Calculated properties

K₂NiBr₆ (space group Fm3̄m, cubic) was studied in r2SCAN+rVV10, where its largest atomic moment equals 1.59 μB and its magnetisation equals 0.18 T.

cubic RbNiF3 (space group Pm-3m) was studied in r2SCAN+U, where its largest atomic moment equals 1.75 μB, its magnetisation equals 0.00 T and its lead of parallel spins over the best other order equals -63 meV per magnetic atom. As measured, RbNiF3 (P63/mmc) has a saturation magnetisation of 0.125 T.